Calculated properties

1. ordered Hf0.5Zr0.5O2 (Pc), complex of substitutional Sc on the Hf site and substitutional La on the Hf site, polar orthorhombic phase, Hf and Zr in alternate (001) planes, charge -1, spin 1/2, about C1 symmetry, nucleus: Sc with 7 O at 2.06 to 2.31 Å, part of the defect, 2.1 Å from the atom with the most spin: DD-PBE0 on HSE06 geometries (remark: not checked against measurements; this charge is never the stable one) nuclear quadrupole coupling constant of ⁴⁵Sc 21.8 MHz